Simulation summary

TiTa<sub>3</sub>B<sub>8</sub> (P6/mmm, No. 191)
functional: DFT-r2SCAN
incompressibility: 301 GPa

α-diarsenic tritelluride, temperature: 600, bands: hse06, carriers: electrons, doping: 19
functional: phonons at Γ and the response to a field (r2SCAN+rVV10)
relative permittivity ε<sub>r</sub> (static, AMSET input): 90.2
polar phonon effective energy ħω_eff: 16 meV

NbPO<sub>2</sub>N<sub>2</sub> (100) surface (I4<sub>1</sub>md, No. 109)
functional: DFT-r2SCAN
ionization potential (IP): 6.6 eV

Cs2PbGe (R3), (01-12) surface
functional: DFT-r2SCAN
surface formation energy: 0.2 J m⁻²

CsAu<sub>3</sub> (0001) surface (R-3m, No. 166), another cut
functional: r2SCAN+rVV10
surface formation energy: 0.6 J m⁻²

AgGe<sub>2</sub>P<sub>3</sub> (110) surface (Cmc2<sub>1</sub>, No. 36)
functional: r2SCAN+rVV10
surface formation energy: 0.7 J m⁻²

NaScTi<sub>2</sub>O<sub>6</sub> (P2<sub>1</sub>/m, No. 11)
functional: PBE0
calculated band gap: 5.8 eV

Na<sub>6</sub>LiSc<sub>14</sub>As<sub>7</sub>S<sub>14</sub> (12-32) surface (R-3, No. 148)
functional: r2SCAN+rVV10
surface formation energy: 0.9 J m⁻²

BeNb<sub>2</sub>SiO<sub>8</sub> (I-4m2, No. 119)
functional: DFT-HSE06
enthalpy of formation: -2.7 eV atom⁻¹

tin dibromide (SnBr<sub>2</sub>) (P-3m1, No. 164)
functional: r2SCAN with the gap of HSE06, with independent particles
Im(ñ) of the film at 248 nm: 1.53
thin-film refractive index (n) at λ = 248 nm: 3.18

B2 MnNi
functional: DFT-r2SCAN
mass density: 7.57 g/cc
ΔE vs. competing phases: -65 meV/atom
cohesive energy of the solid: 4.23 eV atom⁻¹
DOS at the Fermi level: 0.51 per eV per atom

AgZn<sub>3</sub> (Pmm2, No. 25)
functional: DFT-r2SCAN
volume: 15 Å^3/atom